DFT results

* hydroxylated α-cristobalite SiO2(101) surface with a single-silanol density of 4.9 OH/nm², etch step (*NH)2(*O)SiF + HF(g) + H2O(g) → (*NH)(*O)SiF2···*NH2 + H2O(g) (HF adding across the Si-N back bond, with H2O as the proton's relay; NH in place of two of the site's O neighbours), simulation cell with a 1.63 nm² cross-section parallel to the surface: ωB97M-V//r²SCAN+rVV10 (remark: r2SCAN+rVV10 missed its lab check on barriers) activation energy from the adsorbed state 0.94 eV, relative energy of the transition state, with the separated reactants as zero -0.20 eV, Ea,rev (from the adsorbed products) 0.66 eV
* H-terminated Si(001)-(2×1) with nonrebonded SB steps, reaction BCl3(g) + H* → BCl2* + HCl(g) (exchange with a surface group; the two bonds swap partners) at a surface Si atom at a step's edge, cell cross-section 4.73 nm² parallel to the surface: r²SCAN+rVV10 (remark: not checked against measurements) activation energy from the adsorbed state 1.97 eV, ΔE‡ measured from the infinitely separated reactants 1.67 eV, activation energy of the reverse reaction starting from the adsorbed products 1.26 eV, ΔE‡_overall, largest rise from any state to a subsequent one, desorption step included 1.97 eV
* clean Si(001)-(2×1) surface, reaction H2O(g) → OH* + H* (dissociative adsorption; OH goes to the Si atom and H to the Ge atom) at the two atoms of one dimer (bare Si and bare Ge), cell cross-section 2.36 nm² parallel to the surface: RPBE//r²SCAN+rVV10 (remark: r2SCAN+rVV10 missed its lab check on barriers) activation energy from the adsorbed state 0.61 eV, ΔE‡ measured from the infinitely separated reactants 0.17 eV, Ea,rev 1.76 eV
* a-Si3N4 surface bearing 4.3 NH2 groups and 4.3 NH groups per nm², reaction NMe3 → C3H9N* (in which the surface's N-Si bond parts; NMe3 = trimethylamine), cell footprint 1.16 nm²: HSE06-D3(BJ)//r²SCAN+rVV10 (remark: r2SCAN+rVV10 missed its lab check on barriers; its edge-sharing tetrahedra may be unusually reactive; one patch of a glass that a learned potential made; the slab has a lower form) activation barrier from the adsorbed state 1.33 eV, transition-state level, with the zero of energy at the separated reactants 0.71 eV